Calculated properties

1. orthorhombic ZrTi2Si2Ge in Cmmm: PET-OMat-S (machine-learned potential) atomic volume 16.4 Å^3/atom
2. monoclinic HfZrCl8 in P2, (001) plane strained biaxially by +1.5%: PBE0@PBE computed VBM–CBM gap 6.01 eV